Calculated properties

Task: estimate the r2SCAN result for Hf4GaC2Se (P-6m2).
Answer: average Bader volume of Hf 13.2 Å^3, average Bader volume of Ga 24.5 Å^3, average Bader volume of C 14.4 Å^3 and average Bader volume of Se 22.4 Å^3